Calculated properties

Q: What does HSE06 give for a scandium-for-silicon substitution in zinc-blende silicon carbide (minimum-energy configuration at every charge state) (remark: not checked against measurements)?
A: The lowest principal elastic dipole moment at charge 0 (positive sign: defect expands the lattice) is 13.3 eV, the median of the three elastic dipole tensor eigenvalues for the defect with charge 0 (positive when the crystal tends to expand) is 13.9 eV and the maximum eigenvalue of the elastic dipole tensor Pij for q = 0 (positive = expansive) is 13.9 eV.

Task: estimate the DD-r2SCAN result for a complex of a carbon-for-oxygen substitution and a gallium-for-aluminum substitution in alpha-alumina (minimum-energy configuration at every charge state) (remark: not checked against measurements).
Answer: lowest diagonal component of the elastic dipole tensor in its principal axes, for charge state -2 and a Fermi level at the valence band edge (positive if it swells the crystal) 12.4 eV, P2 (principal elastic dipole components ordered P1 ≤ P2 ≤ P3, positive = expansive), q = -2, EF = E_VBM 30.3 eV and highest principal component of the elastic dipole tensor, P_max (charge state -2, Fermi level at the valence band maximum, positive for expansion of the host) 33.6 eV

Q: What does r2SCAN give for a complex of a magnesium-for-hafnium substitution and an oxygen-site vacancy in HZO (HfZrO4) (Pc, monoclinic) (chemically ordered alloy, most stable configuration at every charge state) (remark: the supercell may bias an open shell's anisotropy; not checked against measurements)?
A: The lowest diagonal component of the elastic dipole tensor in its principal axes, for charge state -1 and a Fermi level at the valence band edge (positive if it swells the crystal) is -3.7 eV, the P2 (principal elastic dipole components ordered P1 ≤ P2 ≤ P3, positive = expansive), q = -1, EF = E_VBM is 2.1 eV and the highest principal component of the elastic dipole tensor, P_max (charge state -1, Fermi level at the valence band maximum, positive for expansion of the host) is 4.4 eV.

Task: estimate the DD-r2SCAN result for F on N's site next to Sn on Ga's site in wurtzite GaN (P63mc) (in its lowest form at each charge) (remark: the pair may not be bound; not checked against measurements).
Answer: lowest diagonal component of the elastic dipole tensor in its principal axes, for charge state +3 and a Fermi level at the valence band edge (positive if it swells the crystal) 9.2 eV, P2 (principal elastic dipole components ordered P1 ≤ P2 ≤ P3, positive = expansive), q = +3, EF = E_VBM 23.4 eV and highest principal component of the elastic dipole tensor, P_max (charge state +3, Fermi level at the valence band maximum, positive for expansion of the host) 23.4 eV